Calculated properties

crystal	case	theory	remark	result
HF-adsorbed a-InGaZnO4 (1.7 HF/nm², initially bare surface)	reaction HF(g) → HF(surface, split or whole), 1.16 nm² supercell	RPBE//r²SCAN+rVV10	not checked against measurements; a rebuilt layer, which a real surface needn't reach; one patch of a glass that a learned potential made	average ΔE of reaction over the coverage range from zero to the present coverage -1.16 eV; mean reaction energy between 0.9 nm⁻² and this coverage -1.36 eV
4H-SiC(0001), with one OH on each top Si atom, after replacing 1.0 OH per nm² by F	reaction OH(surface) + 1/2 F2(g) → F(surface) + 1/2 O2(g) + 1/2 H2(g), 0.98 nm² cell	RPBE//r²SCAN+rVV10	r2SCAN+rVV10 missed its lab check on metals; on the hexagonally stacked one of this polytype's two terraces; the starting surface has a lower form	average ΔE of reaction over the coverage range from zero to the present coverage -0.64 eV
monolayer MoS2, after replacing 2.9 S per nm² by F	reaction S(surface) + HF(g) + 1/2 H2(g) → F(surface) + H2S(g), 1.40 nm² cell	RPBE//r²SCAN+rVV10	not checked against measurements	average ΔE of reaction over the coverage range from zero to the present coverage 1.86 eV; mean reaction energy between 1.4 nm⁻² and this coverage 1.78 eV
α-quartz SiO2(0001) with 9.7 geminal silanols per nm², after replacing 0.7 OH per nm² by Cl	reaction OH(surface) + 1/2 Cl2(g) → Cl(surface) + 1/2 O2(g) + 1/2 H2(g), 1.44 nm² cell	r²SCAN+rVV10	not checked against measurements	average ΔE of reaction over the coverage range from zero to the present coverage 2.01 eV
Si0.5Ge0.5(100)-(2×1):Cl surface (one Cl on each dimer atom) with 1.6 O per nm² then adsorbed	reaction 1/2 O2(g) → O(surface), 1.23 nm² supercell	r²SCAN+rVV10	this method missed its lab check on metals; a rebuilt layer, which a real surface needn't reach; one random arrangement of the alloy	average ΔE of reaction over the coverage range from zero to the present coverage -3.74 eV; mean reaction energy between 0.8 nm⁻² and this coverage -3.77 eV
HCl/hydroxylated m-HfO2(001), θ(HCl) = 1.9 nm⁻², bridging OH before adsorption 7.6 nm⁻²	reaction HCl(g) → HCl(surface, split or whole), 1.05 nm² supercell	RPBE//r²SCAN+rVV10	not checked against measurements	average ΔE of reaction over the coverage range from zero to the present coverage -0.78 eV; mean reaction energy between 0.9 nm⁻² and this coverage -0.77 eV
I-covered Al(110) at a coverage of 8.9 I atoms/nm², starting from the clean surface	reaction 1/2 I2(g) → I(surface), 0.90 nm² supercell	rev-vdW-DF2//r²SCAN+rVV10	r2SCAN+rVV10 missed its lab check; a rebuilt layer, which a real surface needn't reach	average ΔE of reaction over the coverage range from zero to the present coverage -1.41 eV; mean reaction energy between 6.7 nm⁻² and this coverage -1.20 eV
Br-covered Cu(110) at a coverage of 16.7 Br atoms/nm², starting from the clean surface	reaction 1/2 Br2(g) → Br(surface), 0.72 nm² supercell	r²SCAN+rVV10	this method missed its lab check; a rebuilt layer, which a real surface needn't reach	average ΔE of reaction over the coverage range from zero to the present coverage -1.48 eV; mean reaction energy between 11.2 nm⁻² and this coverage -0.92 eV
GaN(10-10) surface carrying 12.2 adsorbed fluorine atoms per nm², with no adsorbates beforehand	reaction 1/2 F2(g) → F(surface), 0.99 nm² supercell	RPBE//r²SCAN+rVV10	not checked against measurements; a rebuilt layer, which a real surface needn't reach	average ΔE of reaction over the coverage range from zero to the present coverage -2.97 eV; mean reaction energy between 6.1 nm⁻² and this coverage -3.02 eV
mono-H-terminated Si(100)-(2×1) (one H bonded to each dimer atom) following adsorption of 0.8 HF per nm²	reaction HF(g) → HF(surface, split or whole), 1.18 nm² supercell	rev-vdW-DF2//r²SCAN+rVV10	r2SCAN+rVV10 missed its lab check on metals; a rebuilt layer, which a real surface needn't reach	average ΔE of reaction over the coverage range from zero to the present coverage -1.15 eV
initially bare W(110), after adsorbing 3.5 O per nm²	reaction H2O(g) → O(surface) + H2(g), 0.85 nm² cell	r²SCAN+rVV10	this method missed its lab check	average ΔE of reaction over the coverage range from zero to the present coverage -2.07 eV
(111) surface of cubic bixbyite Y2O3, initially clean, after substitution of 2 Cl for each of 4.6 O atoms per nm²	reaction O(surface) + 2 HCl(g) → 2 Cl(surface) + H2O(g), 1.94 nm² supercell	HSE06//r²SCAN+rVV10	not checked against measurements; a rebuilt layer, which a real surface needn't reach	average ΔE of reaction over the coverage range from zero to the present coverage -2.37 eV; mean reaction energy between 3.1 nm⁻² and this coverage -1.31 eV
restructured hydroxylated hexagonal La2O3(0001) carrying OH, following ligand exchange of 0.8 OH nm⁻² for Cl	reaction OH(surface) + 1/2 Cl2(g) → Cl(surface) + 1/2 O2(g) + 1/2 H2(g), 1.20 nm² supercell	rev-vdW-DF2//r²SCAN+rVV10	not checked against measurements	average ΔE of reaction over the coverage range from zero to the present coverage 0.26 eV
initially bare Pt(111), after adsorbing 7.5 H per nm²	reaction 1/2 H2(g) → H(surface), 0.80 nm² cell	r²SCAN+rVV10	this method missed its lab check; r2SCAN+rVV10's magnetism here may be an artefact	average ΔE of reaction over the coverage range from zero to the present coverage -0.54 eV; mean reaction energy between 5.0 nm⁻² and this coverage -0.50 eV
rearranged form of fluorinated β-Ga2O3(010), with terminal F and bridging F, after replacing 2.2 O per nm² by 2 F each	reaction O(surface) + 2 HF(g) → 2 F(surface) + H2O(g), 1.37 nm² supercell	RPBE//r²SCAN+rVV10	not checked against measurements; a rebuilt layer, which a real surface needn't reach	average ΔE of reaction over the coverage range from zero to the present coverage -0.67 eV; mean reaction energy between 1.5 nm⁻² and this coverage -0.94 eV
hydroxylated anatase TiO2(001), with 4.7 terminal OH per nm², after replacing 1.6 OH per nm² by Br	reaction OH(surface) + 1/2 Br2(g) → Br(surface) + 1/2 O2(g) + 1/2 H2(g), 1.28 nm² cell	HSE06//r²SCAN+rVV10	not checked against measurements; a rebuilt layer, which a real surface needn't reach	average ΔE of reaction over the coverage range from zero to the present coverage 2.06 eV
Cl-adsorbed β-Si3N4(10-10) (13.6 atoms/nm² added to the pristine surface)	reaction 1/2 Cl2(g) → Cl(surface), 1.32 nm² supercell	rev-vdW-DF2//r²SCAN+rVV10	not checked against measurements; a rebuilt layer, which a real surface needn't reach	average ΔE of reaction over the coverage range from zero to the present coverage -0.90 eV; mean reaction energy between 9.1 nm⁻² and this coverage 0.48 eV
initially clean rutile SnO2(110) with 7.0 O atoms per nm² each replaced by 2 Cl atoms	reaction O(surface) + Cl2(g) → 2 Cl(surface) + 1/2 O2(g), 1.29 nm² supercell	r²SCAN+rVV10	not checked against measurements; a rebuilt layer, which a real surface needn't reach; sensitive to the slab's thickness	average ΔE of reaction over the coverage range from zero to the present coverage -0.39 eV
initially bare monoclinic ZrO2(-111), after adsorbing 3.0 HF per nm²	reaction HF(g) → HF(surface, split or whole), 1.33 nm² cell	rev-vdW-DF2//r²SCAN+rVV10	not checked against measurements; a rebuilt layer, which a real surface needn't reach	average ΔE of reaction over the coverage range from zero to the present coverage -1.77 eV; mean reaction energy between 1.5 nm⁻² and this coverage -1.67 eV
initially bare NiAl(110), after adsorbing 17.3 H per nm²	reaction 1/2 H2(g) → H(surface), 0.92 nm² cell	RPBE//r²SCAN+rVV10	r2SCAN+rVV10 missed its lab check	average ΔE of reaction over the coverage range from zero to the present coverage 0.01 eV; mean reaction energy between 13.0 nm⁻² and this coverage 0.14 eV
TiN(100) surface carrying 11.2 adsorbed chlorine atoms per nm², with no adsorbates beforehand	reaction 1/2 Cl2(g) → Cl(surface), 0.71 nm² supercell	r²SCAN+rVV10	not checked against measurements; a rebuilt layer, which a real surface needn't reach	average ΔE of reaction over the coverage range from zero to the present coverage -2.06 eV; mean reaction energy between 8.4 nm⁻² and this coverage -1.24 eV
RuAl(110) surface carrying 12.0 adsorbed sulfur atoms per nm², with no adsorbates beforehand	reaction H2S(g) → S(surface) + H2(g), 1.00 nm² supercell	r²SCAN+rVV10	this method missed its lab check; a rebuilt layer, which a real surface needn't reach; r2SCAN+rVV10's magnetism here may be an artefact	average ΔE of reaction over the coverage range from zero to the present coverage -1.50 eV
N-covered Ru(0001) at a coverage of 4.0 N atoms/nm², starting from the clean surface	reaction 1/2 N2(g) → N(surface), 0.76 nm² supercell	r²SCAN+rVV10	this method missed its lab check	average ΔE of reaction over the coverage range from zero to the present coverage -1.24 eV; mean reaction energy between 1.3 nm⁻² and this coverage -1.15 eV
fluorinated wurtzite-phase ZnO(10-10) in a rearranged configuration with surface fluorine, at an adsorbed HF loading of 0.7/nm²	reaction HF(g) → HF(surface, split or whole), 1.34 nm² supercell	rev-vdW-DF2//r²SCAN+rVV10	not checked against measurements; a rebuilt layer, which a real surface needn't reach	average ΔE of reaction over the coverage range from zero to the present coverage -1.17 eV
hydroxylated bixbyite In2O3(111), with 3.4 bridging OH per nm², after adsorbing 0.6 HF per nm²	reaction HF(g) → HF(surface, split or whole), 1.78 nm² cell	r²SCAN+rVV10	not checked against measurements	average ΔE of reaction over the coverage range from zero to the present coverage -1.62 eV
hydroxylated α-Al2O3(0001), with 15.3 bridging OH per nm², after adsorbing 5.8 HF per nm²	reaction HF(g) → HF(surface, split or whole), 1.37 nm² cell	rev-vdW-DF2//r²SCAN+rVV10	not checked against measurements; a rebuilt layer, which a real surface needn't reach	average ΔE of reaction over the coverage range from zero to the present coverage -1.23 eV; mean reaction energy between 4.4 nm⁻² and this coverage -1.14 eV
Cl-covered Ag(111) at a coverage of 10.4 Cl atoms/nm², starting from the clean surface	reaction HCl(g) → Cl(surface) + 1/2 H2(g), 0.86 nm² supercell	rev-vdW-DF2//r²SCAN+rVV10	r2SCAN+rVV10 missed its lab check; a rebuilt layer, which a real surface needn't reach	average ΔE of reaction over the coverage range from zero to the present coverage -0.44 eV
surface formed by adsorbing 0.9 Cl per nm² on clean NiSi(010) (Miller indices in the Pnma cell whose shortest axis is b)	reaction Cl(g) → Cl(surface), 1.13 nm² supercell	r²SCAN+rVV10	not checked against measurements; the starting surface has a lower form	average ΔE of reaction over the coverage range from zero to the present coverage -3.91 eV
Br-covered Au(100) at a coverage of 0.7 Br atoms/nm², starting from the clean surface	reaction 1/2 Br2(g) → Br(surface), 1.34 nm² supercell	rev-vdW-DF2//r²SCAN+rVV10	r2SCAN+rVV10 missed its lab check	average ΔE of reaction over the coverage range from zero to the present coverage -1.27 eV
hydroxylated MgO(111) (13.1 bridging OH/nm²) after OH → Cl exchange at 13.1 sites per nm²	reaction OH(surface) + HCl(g) → Cl(surface) + H2O(g), 0.92 nm² supercell	rev-vdW-DF2//r²SCAN+rVV10	not checked against measurements; a rebuilt layer, which a real surface needn't reach	average ΔE of reaction over the coverage range from zero to the present coverage 0.28 eV; mean reaction energy between 9.8 nm⁻² and this coverage 0.11 eV
AlN(0001), with NH2 on three in four of the top Al atoms and NH3 on the rest, after replacing 6.0 NH2 per nm² by Cl	reaction NH2(surface) + HCl(g) → Cl(surface) + NH3(g), 1.00 nm² cell	rev-vdW-DF2//r²SCAN+rVV10	not checked against measurements; a rebuilt layer, which a real surface needn't reach; the polar slab has an unscreened field	average ΔE of reaction over the coverage range from zero to the present coverage -0.84 eV; mean reaction energy between 3.0 nm⁻² and this coverage -0.72 eV
HF/GaAs(110) (8.9 molecules nm⁻² adsorbed on the clean surface)	reaction HF(g) → HF(surface, split or whole), 1.35 nm² supercell	RPA@PBEsol//r²SCAN+rVV10	r2SCAN+rVV10 missed its lab check on metals	average ΔE of reaction over the coverage range from zero to the present coverage -0.64 eV